Computed values

La-Ag-Sn compound LaAg4Sn in F-43m, Pb on the Sn site, with 25% lead by BEEF-vdW => near-Fermi-level density of states (DOS, window half-width ≈ 0.4 eV) 0.528 states/eV per atom
Cr-Al compound CrAl3 in I4/mmm by HISS => near-Fermi-level density of states (DOS, window half-width ≈ 0.4 eV) 0.204 states/eV per atom, maximum local spin moment 3.696 μB
Zr8N2O3 in C2/m, Bi on the Zr site (next to 1 N and 3 O), 1 out of 16 by SOGGA => near-Fermi-level density of states (DOS, window half-width ≈ 0.4 eV) 0.482 states/eV per atom
Ru-Rh compound Ru5Rh7 in P2/m, neutral Rh monovacancy (next to 10 Rh and 2 Ru), 24-atom supercell by PBEsol => near-Fermi-level density of states (DOS, window half-width ≈ 0.4 eV) 1.118 states/eV per atom
Lu5Si3 (lutetium silicide) in P63/mcm, neutral Lu monovacancy (8-fold site), 32-atom supercell by HLE17 => near-Fermi-level density of states (DOS, window half-width ≈ 0.4 eV) 0.360 states/eV per atom
HfZr7N8 (hafnium zirconium nitride) in C2/m, F on the N site (site 4 of 4), 1 out of 24 by HSE12 => near-Fermi-level density of states (DOS, window half-width ≈ 0.4 eV) 0.268 states/eV per atom
Zr4AuSnC2 (zirconium gold tin carbide) in P-6m2, neutral Sn monovacancy, 32-atom supercell by PBEsol => near-Fermi-level density of states (DOS, window half-width ≈ 0.4 eV) 0.644 states/eV per atom
MnIn2SnO6 (manganese indium tin oxide) in R3, neutral H in an interstitial position, 40-atom supercell by r2SCAN => near-Fermi-level density of states (DOS, window half-width ≈ 0.4 eV) 0.038 states/eV per atom, spin polarization around the Fermi energy -4.20 %, total spin magnetic moment of the cell 20 μB, maximum local spin moment 4.327 μB
Co2ZrSi2 in I4/mmm by r2SCAN+rVV10 => near-Fermi-level density of states (DOS, window half-width ≈ 0.4 eV) 0.484 states/eV per atom
Ta-Mo compound TaMo in I4/mmm by HSE12s => near-Fermi-level density of states (DOS, window half-width ≈ 0.4 eV) 0.558 states/eV per atom
LaCo2BP in I4mm, neutral P monovacancy, 25-atom supercell by r2SCAN => near-Fermi-level density of states (DOS, window half-width ≈ 0.4 eV) 0.599 states/eV per atom
Ge3Si in R-3, neutral Ge monovacancy, 64-atom supercell by r2SCAN => near-Fermi-level density of states (DOS, window half-width ≈ 0.4 eV) 0.145 states/eV per atom
MoSi2-type Au2Al by MGGAC => near-Fermi-level density of states (DOS, window half-width ≈ 0.4 eV) 0.232 states/eV per atom
Y3Pd2Si3 (yttrium palladium silicide) in P21/m, neutral Si monovacancy (4-fold site), 32-atom supercell by r2SCAN => near-Fermi-level density of states (DOS, window half-width ≈ 0.4 eV) 0.417 states/eV per atom
Hf2TiNi2 in C2/m, Al substituting for Ni, 1 in 14 by HSE06 => near-Fermi-level density of states (DOS, window half-width ≈ 0.4 eV) 0.760 states/eV per atom
Y8NSe3S3 in R-3m by OFR2 => near-Fermi-level density of states (DOS, window half-width ≈ 0.4 eV) 0.384 states/eV per atom